Computed values

the study of a defect (r2SCAN+rVV10, against HSE06's band edges) predicts that Sb on Te's site in In2TeSe4 (I4/m) has a defect formation energy E$_f$ (E$_F$ at midgap, most favorable chemical potentials) of 0.98 eV. the study of a defect (r2SCAN+rVV10, against HSE06's band edges) gives the Ag$_{Ba}$ defect in inverse perovskite Ba$_3$SiO a defect formation energy E$_f$ (E$_F$ at midgap, most favorable chemical potentials) of 1.37 eV and a defect formation energy E$_f$ (most stable site, E$_F$ at mid-gap, growth conditions favoring the defect) of 1.37 eV. the study of a defect (r2SCAN+rVV10, against HSE06's band edges, with one trapped carrier's self-interaction removed) gives the As$_{Se}$ defect in CdZn$_2$Se$_3$ (Cc) a defect formation energy E$_f$ (E$_F$ at midgap, most favorable chemical potentials) of 0.65 eV. the study of a defect (r2SCAN, against HSE06's band edges, with one trapped carrier's self-interaction removed) gives interstitial Na in Cs2SiS3 (C2/m) a defect formation energy E$_f$ (E$_F$ at midgap, most favorable chemical potentials) of 0.69 eV and a formation energy of the interstitial with the Fermi level at midgap, referenced to the pure element of -0.40 eV. the study of a defect (r2SCAN+rVV10, against HSE06's band edges) gives the H$_{i}$ defect in MgHg$_2$CdSe$_4$ (I-42m) a defect formation energy E$_f$ (E$_F$ at midgap, most favorable chemical potentials) of 0.97 eV. the study of a defect (r2SCAN+rVV10, against HSE06's band edges) predicts that interstitial Mg in BiSbTe3 (R3m) has a defect formation energy E$_f$ (E$_F$ at midgap, most favorable chemical potentials) of 1.01 eV and a formation energy of the interstitial with the Fermi level at midgap, referenced to the pure element of -0.83 eV. the study of a defect (r2SCAN, against HSE06's band edges) predicts that the point defect Be_i in Cu2CdGeSeS3 (Cm) has a defect formation energy E$_f$ (E$_F$ at midgap, most favorable chemical potentials) of 2.83 eV and a formation energy of the interstitial with the Fermi level at midgap, referenced to the pure element of 1.00 eV. the study of a defect (r2SCAN, against HSE06's band edges) predicts that In on Hg's site in HgZn3O4 (Pmn21) has a defect formation energy E$_f$ (E$_F$ at midgap, most favorable chemical potentials) of -0.68 eV and a defect formation energy E$_f$ (most stable site, E$_F$ at mid-gap, growth conditions favoring the defect) of -0.68 eV. the study of a defect (r2SCAN+rVV10, against HSE06's band edges) predicts that the Li$_{Hg}$ defect in cinnabar (mercury sulfide) has a defect formation energy E$_f$ (E$_F$ at midgap, most favorable chemical potentials) of 0.46 eV. the study of a defect (r2SCAN, against HSE06's band edges) predicts that the N$_{i}$ defect in pyrochlore scandium disilicate has a defect formation energy E$_f$ (E$_F$ at midgap, most favorable chemical potentials) of 6.28 eV and a formation energy of the interstitial with the Fermi level at midgap, referenced to the pure element of 5.25 eV. the study of a defect (r2SCAN, against HSE06's band edges) predicts that interstitial Fe in Cd2Ge2AsP3 (C2) has a defect formation energy E$_f$ (E$_F$ at midgap, most favorable chemical potentials) of 2.56 eV and a formation energy of the interstitial with the Fermi level at midgap, referenced to the pure element of 1.79 eV. the study of a defect (r2SCAN+rVV10, against HSE06's band edges) predicts that the H$_{i}$ defect in Ga$_4$SnSb$_2$Te (I-42m) has a defect formation energy E$_f$ (E$_F$ at midgap, most favorable chemical potentials) of 1.69 eV.